Calculated properties

Crystal & Case & Functional & Ionization energy [eV] & lab value \\
\hline
epsilon-MoO$_3$ & 2D sheet, 1-layer & rev-vdW-DF2 & 8.68 & MoO3 (Pnma): ionisation energy 9.5 eV \\